Calculated properties

crystal & symmetry & system & theory & E_strain [meV atom⁻¹] & ⟨σ_∥⟩ (tension positive) [GPa] \\
\hline
Cd4Se3Te & P3m1 & +1.2% biaxial strain in the (0001) plane & PET-OMAD-S (machine-learned potential) & 2.078 & 0.921 \\
Pb4Sn3Se7 & R-3m & +2% biaxial strain in the (0001) plane & vdW-DF & 5.588 & 1.318 \\